## diffusion of O on interstitial sites along the (131) twin boundary in TiSi2 of C54 type, with a the shortest axis and c the longest
RPBE results
remark: not checked against measurements
Em along [10-1]: 1.31 eV
in-plane migration barrier perpendicular to [10-1]: 1.33 eV
lowest-direction migration energy relative to bulk: 0.96 eV
migration barrier in the easiest direction minus the bulk's, plus the segregation energy: -0.11 eV

## cubic Y2O3, Sb_i diffusion, path: the lowest for long-range travel, charge -1
hybrid DFT (HSE06) results
remark: not checked against measurements
activation barrier for hopping: 1.64 eV

## NbN in No. 187, vacancy-mediated migration of Cd, replacing niobium, with a niobium-site vacancy as its partner
DFT (r2SCAN) results
remark: not checked against measurements; activation energies built on it missed their lab check
Em in the (001) plane: 3.18 eV
upper bound on the barrier to 3D long-range migration, Em: 3.75 eV
highest transition-state energy among the impurity hops, referenced to the ground-state impurity–vacancy complex: 1.31 eV

## diffusion of the interstitial B along the Σ5 (210)[001] symmetric tilt grain boundary in L12 Al3Sc
DFT (PBEsol) results
remark: not checked against measurements
Em along [001]: 0.75 eV
Em along [1-20]: 1.26 eV
lowest-direction migration energy relative to bulk: -0.89 eV
migration barrier in the easiest direction minus the bulk's, plus the segregation energy: -1.85 eV

## diffusion of the pair of substitutional Zr and a vacancy on Ru sites in bulk CsCl-type RuAl
DFT (PBEsol) results
remark: not checked against measurements
barrier to migration: 2.54 eV

## Ti2AlC in No. 194, vacancy-mediated migration of Zn, replacing aluminum, with an aluminum-site vacancy as its partner
DFT (r2SCAN) results
remark: not checked against measurements; activation energies built on it missed their lab check
Em in the (001) plane: 0.88 eV
highest transition-state energy among the impurity hops, referenced to the ground-state impurity–vacancy complex: 0.59 eV

## migration of interstitial F along the Σ3 (112) symmetric tilt grain boundary about [1-10] in CsCl-structured RhAl
RPBE results
remark: not checked against measurements
Em along [1-10]: 1.06 eV
Em along [11-1]: 1.37 eV
lowest-direction migration energy relative to bulk: 0.53 eV
migration barrier in the easiest direction minus the bulk's, plus the segregation energy: -0.84 eV

## diffusion of the pair of substitutional P and a vacancy on Cu sites along the (112)[1-10] symmetric tilt grain boundary in θ-CuAl2
DFT (r2SCAN) results
remark: not checked against measurements; the defect's lowest form includes an antisite, and might come apart; a path might leave an antisite behind; a lower path may exist
Em along [1-10]: 1.72 eV
Em along [11-1]: 1.72 eV
lowest-direction migration energy relative to bulk: 0.56 eV
migration barrier in the easiest direction minus the bulk's, plus the segregation energy: -0.05 eV

## TiSi in Pnma, Ag migration by the vacancy mechanism, on Si's site, paired with a vacancy of Si, axes b < c < a
DFT (r2SCAN) results
remark: not checked against measurements; an upper bound; activation energies built on it missed their lab check
Em along [100]: 3.05 eV
upper bound on the barrier to 3D long-range migration, Em: 3.08 eV
highest transition-state energy among the impurity hops, referenced to the ground-state impurity–vacancy complex: 2.51 eV

## rutile GeO2 in No. 136, Ar_i diffusion, path: the lowest for long-range travel along one line, charge 0
hybrid DFT (HSE06) results
remark: not checked against measurements
activation barrier for hopping: 0.22 eV
volume of migration, defined as +∂Em/∂p: 1.4 Å3
biaxial strain sensitivity of the activation energy for migration, (001) plane, tension positive: -27 meV/%
(∂Em/∂ε)_min over orientations, uniaxial stress along [100], tension positive: -57 meV/%
maximum strain derivative of the migration barrier over orientations, uniaxial stress along [100] (tensile strain positive): 42 meV/%

## Ti3SiC2 in No. 194, interstitial vanadium diffusion
DFT (r2SCAN) results
remark: not checked against measurements
Em in the (001) plane: 0.88 eV
dissolution energy of V at the rate-limiting saddle point (reference: bulk vanadium): 2.76 eV

## Ti2AlN in No. 194, vacancy-mediated migration of Sn, replacing aluminum, with an aluminum-site vacancy as its partner
PBEsol on r2SCAN geometries results
remark: not checked against measurements; activation energies built on it missed their lab check
Em in the (001) plane: 0.75 eV
highest transition-state energy among the impurity hops, referenced to the ground-state impurity–vacancy complex: 0.62 eV

## NbB2 in No. 191, vacancy-mediated migration of Fe, replacing niobium, with a niobium-site vacancy as its partner
DFT (r2SCAN) results
remark: not checked against measurements; the ideal crystal is unstable in this method; an upper bound; activation energies built on it missed their lab check
Em in the (001) plane: 4.89 eV
upper bound on the barrier to 3D long-range migration, Em: 6.83 eV
highest transition-state energy among the impurity hops, referenced to the ground-state impurity–vacancy complex: 1.28 eV

## HfC in No. 225, vacancy-mediated migration of Cr, replacing hafnium, with a hafnium-site vacancy as its partner
PBEsol on r2SCAN geometries results
remark: not checked against measurements; a lower path may be missing; activation energies built on it missed their lab check
migration energy for three-dimensional diffusion: 4.96 eV
highest transition-state energy among the impurity hops, referenced to the ground-state impurity–vacancy complex: 4.80 eV

## diffusion of the pair of substitutional P and a vacancy on Si sites in bulk fluorite NiSi2
DFT (PBEsol) results
remark: not checked against measurements
barrier to migration: 1.32 eV

## IrSi in No. 62, vacancy-mediated migration of Hf, Ir-site species + V_Ir pair, cell setting with b < a < c
PBEsol on r2SCAN geometries results
remark: not checked against measurements; activation energies built on it missed their lab check
Em along [010]: 3.05 eV
upper bound on the barrier to 3D long-range migration, Em: 3.55 eV
highest transition-state energy among the impurity hops, referenced to the ground-state impurity–vacancy complex: 2.97 eV

## ScAl in No. 221, vacancy-mediated migration of Ge, replacing aluminum, with an aluminum-site vacancy as its partner
PBEsol on r2SCAN geometries results
remark: not checked against measurements; the whole cell distorts, so it may depend on the cell's size; an upper bound; activation energies built on it missed their lab check
migration energy for three-dimensional diffusion: 2.65 eV
highest transition-state energy among the impurity hops, referenced to the ground-state impurity–vacancy complex: 2.14 eV

## MoP in No. 187, vacancy-mediated migration of Os, replacing phosphorus, with a phosphorus-site vacancy as its partner
optB86b-vdW on r2SCAN geometries results
remark: not checked against measurements; an upper bound; activation energies built on it missed their lab check
Em in the (001) plane: 2.29 eV
upper bound on the barrier to 3D long-range migration, Em: 3.51 eV
highest transition-state energy among the impurity hops, referenced to the ground-state impurity–vacancy complex: 1.87 eV

## diffusion of the pair of substitutional Cl and a vacancy on Si sites along the coincidence interface of Si-terminated NiSi2(111) with Ti-terminated TiN(111), coincidence-site match of 7:12 surface cells, θ = 10.9°, TiN strain -2.8%, -2.8%
RPBE results
remark: the same calculation in r2SCAN missed its lab check; an idealized interface
Em along [-101]: 2.45 eV
Em along [1-21]: 2.45 eV
lowest-direction migration energy relative to bulk: 0.89 eV
migration barrier in the easiest direction minus the bulk's, plus the segregation energy: -0.13 eV

## RuSi in Pm-3m, Mo migration by the interstitial mechanism
DFT (r2SCAN) results
remark: not checked against measurements; a lower path may be missing
migration energy for three-dimensional diffusion: 1.34 eV
dissolution energy of Mo at the rate-limiting saddle point (reference: bulk molybdenum): 9.24 eV
migration barrier for purely interstitial diffusion, without occupying a host lattice site: 0.50 eV

## Pd2Si in P-62m, Ca migration by the vacancy mechanism, on Pd's site, paired with a vacancy of Pd
DFT (r2SCAN) results
remark: not checked against measurements; activation energies built on it missed their lab check
Em in the (001) plane: 1.11 eV
upper bound on the barrier to 3D long-range migration, Em: 2.34 eV
highest transition-state energy among the impurity hops, referenced to the ground-state impurity–vacancy complex: 0.42 eV

## Mo3Si in No. 223, vacancy-mediated migration of W, replacing molybdenum, with a molybdenum-site vacancy as its partner
optB86b-vdW on r2SCAN geometries results
remark: not checked against measurements; an upper bound; activation energies built on it missed their lab check
Em along [100]: 3.08 eV
upper bound on the barrier to 3D long-range migration, Em: 3.25 eV
highest transition-state energy among the impurity hops, referenced to the ground-state impurity–vacancy complex: 1.45 eV

## diffusion of the pair of substitutional C and a vacancy on Si sites along the (112)[1-10] symmetric tilt grain boundary in C11b WSi2
RPBE results
remark: not checked against measurements
Em along [1-10]: 3.50 eV
Em along [11-1]: 2.54 eV
lowest-direction migration energy relative to bulk: 0.76 eV
migration barrier in the easiest direction minus the bulk's, plus the segregation energy: -2.48 eV

## Nb4N3 in No. 139, Fe_i diffusion
optB86b-vdW on r2SCAN geometries results
remark: not checked against measurements
migration energy for three-dimensional diffusion: 3.09 eV
dissolution energy of Fe at the rate-limiting saddle point (reference: bulk iron): 5.98 eV